First-principles data

## rhombohedral LiK2BiBr6 in R3
PBEsol results
atomic volume: 32.1 Å^3/atom